First-principles data

With DFT-r2SCAN, we obtain for U2VN4 [I4/mmm] (no spin) a crystallographic density Dx of 11.44 g cm⁻³, an energy of cohesion of 6.39 eV atom⁻¹ and a density of states at the Fermi level of 0.971 per eV per atom. With r2SCAN+rVV10, we obtain for CsCrTe [No. 129] a formation enthalpy of -0.63 eV atom⁻¹. Calculations on Mg3SiSe4Br2 [No. 62] with DFT-r2SCAN yield a magnetic moment per atom of 0.00 Bohr magnetons per atom. With r2SCAN+U+V (U and V by linear response), we obtain for WMoF6 [No. 123] (element: Mo) a maximum local magnetic moment (r2SCAN+U+V) of 1.74 μ_B.